First-principles data

HSE06 hybrid DFT predicts that ordered Y3GaSe0.5S5.5 (Cm) has an energy of formation of -1.9 eV per atom.
DFT (PBEsol) gives a Bi-for-W substitution (BiW) in hP12-WB2 (P63/mmc) (doped with 25% bismuth) a density of states within about 0.4 eV of the Fermi level of 0.244 states/eV per atom.
DFT (PBEsol) predicts that Ga4PtY (Cmcm) has a density of states within about 0.4 eV of the Fermi level of 0.278 states/eV per atom, a shear modulus (Hill average) of 42.49 GPa, a Young's modulus (Hill average) of 112.0 GPa, a Poisson's ratio (Hill average) of 0.317, a longitudinal speed of sound in a polycrystal of 4.261 km/s and a transverse speed of sound in a polycrystal of 2.204 km/s.
HSE06 hybrid DFT gives Sn2CdBeP4 (I-4) a calculated band gap of 1.6 eV.
HSE06+D3 gives an isolated sheet of ordered W0.5Mo0.5S1.5Se0.5 (P2/m) (thickness 1 layer) (remark: doubtful) an electron affinity of 3.6 eV.
PBEsol+SOC predicts that the neutral Ni vacancy (VNi) in AuNi4Yb (F-43m) (24-atom supercell) (remark: doubtful; 4f moments left out) has a density of states within about 0.4 eV of the Fermi level of 1.375 states/eV per atom, a net spin moment of the cell of 3.958 μB, a largest spin moment on one atom of 0.333 μB and a largest orbital moment on one atom, in size of 0.039 μB.
HSE06 hybrid DFT gives the neutral Zr vacancy (VZr) (site 5 of 5) in Al3Zr12Sc (P4/mmm) (32-atom supercell) a density of states within about 0.4 eV of the Fermi level of 0.837 states/eV per atom.
DFT (PBEsol) predicts that the (110) ZnMoNbTi surface (P4mm) (9.2 Å slab) has a density of states within about 0.2 eV of the Fermi level of 0.925 states/eV per atom.
PBEsol+DMFT predicts that the neutral S vacancy (VS) (site 4 of 7) in ordered TiMoS3.5Te0.5 (P3m1) (36-atom supercell) has a largest lasting moment of a d shell in the paramagnet of 0.304 μB and a largest instantaneous moment of a d shell of 1.780 μB.
PBEsol+SOC predicts that NiMnSe2 (P-3m1) (remark: doubtful) has a net moment of 0.8 μB per atom.
HSE06 hybrid DFT gives the neutral N vacancy (VN) (site 5 of 7) in Al3Sc4N7 (Cm) (42-atom supercell) a calculated widest gap near the Fermi level of 0.779 eV and a calculated gap between filled and empty levels of 0.000 eV.
LAK predicts that a neutral B interstitial defect (B_i) in Ir4Mg8Sr (I4/mmm) (52-atom supercell) (remark: doubtful: the cells may differ in a second way, such as a distortion that only some of them made, so their differences needn't come from the stated change) has a density of states within about 0.4 eV of the Fermi level of 0.541 states/eV per atom.
DFT (PBEsol) predicts that CuYbSb (P63/mmc) (remark: doubtful) has a density of states within about 0.4 eV of the Fermi level of 3.941 states/eV per atom.
optB88-vdW predicts that the neutral B vacancy (VB) (4-fold site) in IrB3 (P63/mmc) (32-atom supercell, Ir-rich conditions) (remark: doubtful: it includes the strain energy of another functional's geometry) has a defect formation energy of 0.1 eV.
r²SCAN+SOC predicts that IrBa (P63/mmc) has a density of states within about 0.2 eV of the Fermi level of 1.306 states/eV per atom.
r²SCAN+D3(BJ) predicts that KTaO3 (Pm-3m) has a calculated widest gap near the Fermi level of 2.644 eV and a calculated gap between filled and empty levels of 2.644 eV. When it is measured, the band gap is 3.5 eV (perovskite, approximate).
SCAN+rVV10 predicts that an O-for-N substitution (ON) in Ca2N (R-3m) (1-in-16 replacement) has a density of states within about 0.4 eV of the Fermi level of 0.286 states/eV per atom.
r2SCAN meta-GGA gives the (10-10) RhZnF6 surface (R-3) (4.3 Å slab) a mean distance to the nearest neighbour of 1.889 Å, a distance between the film's outermost nuclei of 4.852 Å and a shortest distance between two atoms of 1.773 Å.
DFT (PBEsol) gives the (110) Au5Ta surface (P4/mmm) (4.1 Å slab) a density of states within about 0.2 eV of the Fermi level of 0.595 states/eV per atom.
BEEF-vdW gives the (010) Ta2TiSe4 surface (C2/m) (8.5 Å slab) a net moment of 0.2 μB per atom.
DFT (PBEsol) predicts that AlCdAg2Te4 (C2) has a volume of 31 Å³ per atom.
SOGGA predicts that a Si-for-Ge substitution (SiGe) in La10Ge3As3 (P-62m) (1-in-6 replacement) (remark: doubtful: it includes the strain energy of another functional's geometry) has a substitution energy of 0.4 eV.
HSE06+D3 predicts that an isolated sheet of NaH2I (P21/m) (3-layer stack) (remark: doubtful: the cell may not be fully relaxed) has an electron affinity of 1.2 eV.
BEEF-vdW gives an Ag-for-Y substitution (AgY) (8-fold site) in Mn5Si3-type Y5Si3 (1-in-30 replacement) a density of states within about 0.4 eV of the Fermi level of 0.644 states/eV per atom.
r²SCAN+D3(BJ) gives a P-for-Se substitution (PSe) (next to 2 Ca and 4 La) in La3CaSe4 (Cmmm) (1-in-16 replacement) (remark: doubtful: it includes the strain energy of another functional's geometry) a substitution energy of 0.6 eV.
r²SCAN+rVV10 gives an Al-for-Ga substitution (AlGa) in GaIrCa2O6 (C2/m) (1-in-4 replacement) a density of states within about 0.4 eV of the Fermi level of 0.319 states/eV per atom, a spin polarisation near the Fermi level of -79.47 %, a net spin moment of the cell of 7.998 μB and a largest spin moment on one atom of 0.934 μB.
DFT (PBEsol) gives a Co-for-Ru substitution (CoRu) in Ir6RuCr (P4/mmm) (1-in-4 replacement) (remark: doubtful) a substitution energy of 0.0 eV.
DFT (PBEsol) predicts that the (001) Ca2SiO4 surface (C2/c) (14.9 Å slab) has a surface energy of 0.7 J/m².
r²SCAN+D3(BJ) gives SnTiHf2Te5S3 (Pm) a density of 6.301 g/cm³, a mean distance to the nearest neighbour of 2.637 Å, a lattice constant a of 9.044 Å, a lattice constant b of 3.769 Å, a lattice constant c of 9.725 Å and a β of the conventional cell of 90.04 °.
SCAN+rVV10 predicts that a neutral vanadium-on-W antisite defect (site 1 of 2) in ReVW2S8 (Pmm2) (24-atom supercell, elemental reference states) (remark: doubtful: it includes the strain energy of another functional's geometry) has a defect formation energy of -0.4 eV.
PET-OMAD-S (machine-learned potential) predicts that PdTi2SiGe (Pmc21) has an energy of formation of -0.8 eV per atom.
vdW-DF2 predicts that a neutral Ir vacancy (next to 12 Ir) in Ir3Ni (P-6m2) (36-atom cell, Ir-rich) (remark: doubtful: it includes the strain energy of another functional's geometry) has a defect formation energy of -1.1 eV.